First-principles data

Zn2SeTe (R3m) / PBEsol / calculated VBM–CBM gap 0.5 eV; vs experiment: ZnSe0.5Te0.5 (alloy, F-43m): band gap = 2.3 eV
Co₃La₇ (P6₃mc, hexagonal) / PBE / lowest optical phonon frequency at Γ (imaginary shown as negative) 24.47 cm^-1
gallium vanadate (Cmmm, orthorhombic) / PET-MAD-S 1.6 (machine-learned potential) / volume per atom 10 Å^3/atom
MnKCsF₄ (I4mm, tetragonal), using the RbKMnF₄ cell parameters / r²SCAN / highest spin moment of any atom 4.605 μ_B
B11 CuTi, under uniaxial strain of -2% in the [001] direction / LDA (VWN) / N(E) within ~0.2 eV of EF 0.612 states/eV per atom / mean magnitude of the group velocity on the Fermi surface 3.634 10⁵ m/s
vanadium(III) oxychloride, nanosheet, isotropic in-plane strain of +1% / r2SCAN+rVV10 / highest spin moment of any atom 1.877 μ_B
KCsGe₂Br₆ (Pm, monoclinic), -3% axial strain along [100] at fixed cross-section / rev-vdW-DF2 / average electron effective mass 0.54 m_e
ZnMg₃SeTe₃ (R3m, rhombohedral) / PET-MAD-S 1.6 (machine-learned potential) / G_VRH 15.01 GPa / modulus of elasticity (Hill average) 40.05 GPa / C11 66.02 GPa / C12 29.32 GPa / C13 25.17 GPa / C33 72.02 GPa
Zn₄SSe₂Te (Pm, monoclinic) / PBEsol / volume per atom 23 Å^3/atom
one-dimensional long-period superstructure Cu₃Pd (P4/mmm, tetragonal), [001], [100] shear strain component = +5.4% / r²SCAN / N(E) within ~0.4 eV of EF 0.276 states/eV per atom
Nb₂TaVN₄ (P-6m2, hexagonal), ordered P-6m2 structure with 18% unlike-atom pairs / PBEsol / volume per atom 10 Å^3/atom
ZrHfSe₂Te₂, nanosheet / AM05 / work function 4.8 eV